Computed values

* ZrTi2C3 in P-3m1, no. 164, boron incorporated on the carbon sublattice (next to 3 Ti and 3 Zr), 1 of 12 replaced: PET-OMAD-S (machine-learned potential) energy of substitution 1.30 eV